First-principles data

bare monoclinic HfO2(-111), surface Hf atom (bonded to 6 O, and to Se of the adsorbate; 1.3 Å below the adsorbate-free surface's top heavy atom; one of 2 alike) beside reacted H2Se (split into HSe (on Hf) and H (on O)), coverage 0.76 per nm² by r2SCAN ΔSCF on r2SCAN+rVV10 geometries (remark: its lab check passed, but had no case like this; other products may be lower; less sure for a transition metal in a compound) → E_B(Hf 4f7/2) − E_B(substrate Hf 4f7/2) 0.00 eV, Hf 4f7/2 initial-state shift vs. the substrate line 0.05 eV, final-state (screening) contribution to the Hf 4f7/2 binding energy shift from the substrate line -0.05 eV